Compound	Space group	Functional	Theoretical band gap [eV]
NbAuGa	P2<sub>1</sub>/m	r²SCAN	0.00
Ag<sub>3</sub>Te<sub>2</sub>Cl	P-1	r2SCAN+rVV10	0.16
CaAg<sub>3</sub>Fe<sub>4</sub>O<sub>12</sub>	Im-3	HSE06	0.00
BaIn<sub>2</sub>Ge	Cmcm	HSE06	0.00
Cs<sub>2</sub>PtSe<sub>2</sub>	Immm	HSE06	2.03
SrCo<sub>2</sub>SbN	Cmcm	HSE06	0.00
TlAgMoO<sub>4</sub>	P2<sub>1</sub>/m	HSE06	3.59
Cs2AgLuCl6	Fm-3m	HSE06	5.24
HfSnAs2	P-6m2	HSE06	0.00
TlAgICl	P3m1	HSE06	3.14
Cs<sub>2</sub>Tl<sub>3</sub>Cl<sub>5</sub>	C2/m	r2SCAN+rVV10	3.11
BaY<sub>2</sub>Se<sub>4</sub>	Pnma	HSE06	2.16